Simulation summary

Q: What does r2SCAN+rVV10 give for CsBiHf2S6 in Pnma?
A: The cell volume per atom is 26 Å³/atom.

Q: What does r2SCANh give for LaCaBa2LiSi2N6 in Cc, no. 9?
A: The cell volume per atom is 15 Å³/atom.

Q: What does r²SCAN give for PtBa35O36 in Amm2, no. 38?
A: The cell volume per atom is 20 Å³/atom.

Task: estimate the r²SCAN result for HfRh4Zn2 in Cmmm.
Answer: cell volume per atom 14 Å³/atom

Task: estimate the r²SCAN result for GaNa2IO6 in R3, no. 146.
Answer: cell volume per atom 12 Å³/atom

Task: estimate the HSE result for Al2AsS in P-3m1, no. 164.
Answer: cell volume per atom 24 Å³/atom

Q: What does r2SCAN+rVV10 give for TaHS2 in P63/mmc?
A: The cell volume per atom is 15 Å³/atom.

Task: estimate the r²SCAN result for Sc3Ni7B2 in Cmmm.
Answer: cell volume per atom 12 Å³/atom

Q: What does r2SCAN+rVV10 give for In3SbTe4 in R-3m, no. 166?
A: The cell volume per atom is 30 Å³/atom.

Task: estimate the HSEsol result for NaMg16Zn15HTe31 in Cm.
Answer: cell volume per atom 31 Å³/atom

Task: estimate the r²SCAN result for Ga2W4C3 in P-6m2, no. 187.
Answer: cell volume per atom 12 Å³/atom

Q: What does r²SCAN give for InW17As2 in P4/mmm, no. 123?
A: The cell volume per atom is 17 Å³/atom.

Q: What does r²SCAN give for Zr21La6C26 in Fm-3m, no. 225?
A: The cell volume per atom is 14 Å³/atom.

Q: What does r²SCAN give for Au2LuCsSb2 in P6_3/mmc, no. 194?
A: The cell volume per atom is 30 Å³/atom.

Task: estimate the r²SCAN result for Sr2LiSiB3O9 in P6_3/m, no. 176.
Answer: cell volume per atom 9 Å³/atom

Task: estimate the r²SCAN result for Nb2Tl3K8O6F9 in I4/mmm, no. 139.
Answer: cell volume per atom 18 Å³/atom